DFT results

According to r²SCAN+rVV10, the reaction SiCl2(g) + Cl* → SiCl3* (insertion in a surface bond) at a surface Ge atom on Cl-passivated Ge(001)-(2×1) (2.56 nm² cell) has a length of the new Si-Ge bond in the product of 2.39 Å and a length of the new Si-Cl bond in the product of 2.04 Å.
According to rev-vdW-DF2, MoO(OH)Cl2* on Mo(321) (remark: this method missed its lab check) has a formation energy (against Mo(s), HCl(g), H2O(g) and H2(g)) of -6.59 eV.
At the HISS level, interstitial H in amorphous In-Ga-Zn-O with an In:Ga:Zn atomic ratio of 4:2:3 (mean over sites, Fermi level at the conduction band minimum, against ½H2) (remark: a learned potential made the glass; not checked against measurements; some of its traps are shallow in r2SCAN, and may ionise in a larger cell) shows a formation energy (charge -1) of 0.48 eV.
At the harmonic transition-state theory on optB88-vdW//rev-vdW-DF2 level, HF* dissociation to F* and H* on the Si-terminated CoSi2(111) surface (remark: the same calculation in rev-vdW-DF2 missed its lab check on barriers) shows a log10 of the forward rate constant in s⁻¹ (200 °C) of 9.2, a log10 of the forward rate constant in s⁻¹ (300 °C) of 9.6, a log10 of the forward rate constant in s⁻¹ (400 °C) of 9.9, a log10 of the backward rate constant in s⁻¹ (300 °C, per site at unit coverages) of -0.1 and a log10 of the reaction probability per collision from the gas (300 °C) of -2.3.
According to DFT (LDA), wurtzite Al0.67Sc0.33N with La on 16.7% of the cation sites ((0001) film at +3% biaxial strain, one quasi-random Al24Sc16La8N48 cell, uniform polarization reversal through the layered hexagonal structure) (remark: not checked against measurements) has a switching barrier of 109.1 meV per formula unit, an energy of the reversed state relative to the start, with the dopants left in place of 9.5 meV per formula unit and a spontaneous polarization (half the charge switched along c) of 74.0 μC/cm².
According to DFT (r2SCAN), Co at the Cu/TaN coincidence phase boundary, (111) plane of Cu against the Ta-terminated (0001) plane of WC-type TaN (one solute atom per 0.66 nm², matched at 4:3 surface cells, rotated by 30°, TaN strained by -0.6% and -0.6%) (remark: this method missed its lab check; an idealized interface, with no sites tried inside the TaN; the host has moments that may be an artifact; the conductor would break within itself first) has a Rice-Wang change in the work of separation per solute atom (negative if embrittling) (solute on the TaN fracture surface) of -0.12 eV and a change in the work of separation per area (solute on the TaN fracture surface) of -0.03 J/m².
According to LAK ΔSCF on r²SCAN geometries, a Ga atom (with a share of the trapped electrons; neighbours O at 1.87, 1.89 and 1.95 Å; nearest metal Zn at 2.57 Å; 1.38 Å from the defect) at an O vacancy (charge 0; the missing O was bonded to 1 In, 1 Ga and 2 Zn; nearest metals Ga at 1.4 Å, Zn at 1.4 Å, In at 2.5 Å, Zn at 2.7 Å and Zn at 3.4 Å) in amorphous multicomponent oxide with In, Ga and Zn cations in a mole ratio of 1:3:2 (remark: not checked against measurements; a learned potential made the glass) has a core-level Ga 2p binding-energy shift (relative to its element's mean in the defect-free film) of -0.65 eV.
At the DFT (r2SCAN) level, substitutional N on the O site adjacent to an O vacancy in HfZrO4 (Pc, monoclinic) (polar orthorhombic phase, Hf and Zr in alternate (001) planes, charge +1, on the O site with 2 Hf at 2.04 to 2.13 Å and 1 Zr at 2.17 Å and the O site with 2 Hf at 2.13 to 2.25 Å and 2 Zr at 2.13 to 2.26 Å) shows a Bader charge of O (one atom 3.7 Å from the defect's centre) of -1.32 e, a Bader charge of O (one atom 3.9 Å from the defect's centre) of -1.33 e, a Bader charge of Zr (one atom 4.7 Å from the defect's centre) of 2.68 e and a Bader charge of O (one atom 5.3 Å from the defect's centre) of -1.31 e.
According to binary-encounter-Bethe (BEB) theory on Hartree-Fock orbitals with an ωB97M-V threshold, gaseous SiF(OH)2 (name: fluorodihydroxosilicon) (remark: not checked against measurements) has a peak total electron-impact ionization cross section of 6.77 Å² and an electron energy at the peak of the ionization cross section of 96 eV.
At the HSE06 on r²SCAN geometries level, a Zn atom (neighbours O at 1.92, 1.97 and 2.02 Å; nearest metal Zn at 2.79 Å; 2.13 Å from the defect) at an O vacancy (charge +1; the missing O was bonded to 1 In, 1 Ga and 2 Zn; nearest metals Ga at 1.8 Å, Zn at 2.1 Å, In at 2.3 Å, Zn at 2.7 Å and Ga at 3.5 Å) in a-InGaZnO4 (cooling rate 270 K/ps) (remark: a learned potential made the glass; it may ionize in a larger cell; this form is never the stable one in HSE06) shows a net s spin on the atom (in its PAW sphere) of 0.032 electrons, a net p spin on the atom (in its PAW sphere) of 0.033 electrons and a net d spin on the atom (in its PAW sphere) of 0.005 electrons.
At the r²SCAN with semicore states level, a Ga atom (bonded to 4 O at 1.79 to 1.89 Å) in amorphous multicomponent oxide with In, Ga and Zn cations in a mole ratio of 2:2:1 (defect-free, quenched sample 4) (remark: such values missed their lab check; a learned potential made the glass) shows a quadrupole coupling C_Q of ⁷¹Ga of -13.3 MHz.
According to rev-vdW-DF2//r²SCAN+rVV10, the reaction O-H* + MoCl5 → O-MoCl4* + HCl at a full inhibitor layer of butanethiol (bound by BuSH + OH* → C4H9S* + H2O; 3.0 per nm²), less one molecule per cell, on hydroxylated monoclinic ZrO2(-111) facet bearing 4.5 bridging OH groups per square nanometer (1.33 nm² cell) (remark: not checked against measurements) has a reaction energy (from the separated reactants to the separated products) of -0.83 eV.